When SrNiZnAl2 (space group I4mm) is calculated with HSEsol, the bulk modulus B is 69 GPa.